Computed values

When a wurtzite Al0.67Sc0.33N(0001) film sandwiched between two Pt(111) electrodes under short-circuit boundary conditions (8 cation planes thick, ordered alloy with zigzag chains of the rarer cation, fcc Pt strained to fit the film, abrupt single-domain model, with 1/3 N added for each outermost cation at its top interface, polarized away from the top interface, at the interface that the polarization points toward) is calculated with r2SCAN+rVV10 (remark: not checked against measurements), the area-normalised count of contacts from film aluminum to electrode platinum is 7.2 per nm², the shortest Al(film)–Pt(electrode) distance is 2.53 Å, the mean interfacial bond length between film Al and electrode Pt is 2.53 Å, the area-normalised count of contacts from film scandium to electrode platinum is 14.5 per nm², the shortest Sc(film)–Pt(electrode) distance is 2.69 Å and the mean interfacial bond length between film Sc and electrode Pt is 3.14 Å.